Crystal  System  Method  Remark  Common logarithm of the equilibrium binding constant at 25 °C
ligand substitution reaction [In(H2O)6]³⁺ + C2H3N3 → [In(C2H3N3)(H2O)5]³⁺ + H2O in water  ligand, in any protonation state: 1,2,4-triazole  PBE0-D3(BJ)/SMD//B3LYP-D4 with 12 explicit outer waters  the same calculation in ωB97M-V/SMD missed its lab check; the method's mean absolute error on like measurements is 2.2 log units; a structure keeps a stray imaginary mode  2.2